Simulation summary

orthorhombic Cs2CuCl (#63), on the lattice of Cs2AgCl | r2SCAN (remark: without LO-TO splitting) | highest-frequency Γ mode without LO–TO splitting 133 cm^-1
Sr3Sc2O5S (P4/mmm) | N12 (remark: without LO-TO splitting) | highest-frequency Γ mode without LO–TO splitting 750 cm^-1
trigonal PdZn2 (#164) | vdW-DF3-opt2 (remark: without LO-TO splitting) | highest-frequency Γ mode without LO–TO splitting 203 cm^-1
tetragonal TiZrTa2Si2 (#107) | r2SCAN (remark: without LO-TO splitting) | highest-frequency Γ mode without LO–TO splitting 392 cm^-1
B4P3N (Imm2), +3% biaxial strain in the (010) plane, other dimensions held | GFN1-xTB (tight binding) (remark: without LO-TO splitting) | highest-frequency Γ mode without LO–TO splitting 916 cm^-1
rhombohedral Y2Zr3Zn2 (#160) | PBEsol (remark: without LO-TO splitting) | highest-frequency Γ mode without LO–TO splitting 202 cm^-1
monoclinic ordered GaTe0.75Se0.25 (#6), +4.5% shear strain between [100] and [010] | r2SCAN+D3(BJ) (remark: without LO-TO splitting) | highest-frequency Γ mode without LO–TO splitting 291 cm^-1
Mg2CdSc6In3 (C2/m), +2.4% biaxial strain in the (100) plane, other dimensions held | PET-MAD-S 1.6 (machine-learned potential) (remark: without LO-TO splitting) | highest-frequency Γ mode without LO–TO splitting 272 cm^-1
Ir3S8 (R-3) | PET-OMAD-S (machine-learned potential) (remark: without LO-TO splitting) | highest-frequency Γ mode without LO–TO splitting 424 cm^-1
monoclinic PbCdSSe (#12) | r2SCAN (remark: without LO-TO splitting) | highest-frequency Γ mode without LO–TO splitting 210 cm^-1
cubic InSnSb (#216), on the lattice of InSnBi | HSE06 (remark: doubtful; without LO-TO splitting) | highest-frequency Γ mode without LO–TO splitting 79 cm^-1
orthorhombic Cd3S2Se (#31) | r2SCAN (remark: without LO-TO splitting) | highest-frequency Γ mode without LO–TO splitting 290 cm^-1